Crystal	Functional	Remark	Jump rate per path in the next-easiest direction after the easiest at 25 °C [s⁻¹]	Jump rate per path in the next-easiest direction after the easiest at 100 °C [s⁻¹]	Jump rate per path in the next-easiest direction after the easiest at 250 °C [s⁻¹]	Jump rate per path in the next-easiest direction after the easiest at 400 °C [s⁻¹]
single H adatom on clean NiSi(010) (Pnma setting with b as the shortest axis)	transition-state theory on RPBE with r²SCAN+rVV10's prefactor	the same calculation in r2SCAN+rVV10 missed its lab check on barriers; probably depends on the cell's size; the thin slab distorts; the surface is metastable, as it has a lower form	27	6100	3e+06	9.4e+07
isolated Na atom on bare Ge(100) with tilted surface dimers in p(2×2) order	transition-state theory on HSE06//r²SCAN+rVV10 with r²SCAN+rVV10's prefactor	the same calculation in r2SCAN+rVV10 missed its lab check on barriers; it lies within the top layers, so is no ordinary adatom; may depend on the cell and k-mesh	5.2e+08	2.5e+09	1.5e+10	4.2e+10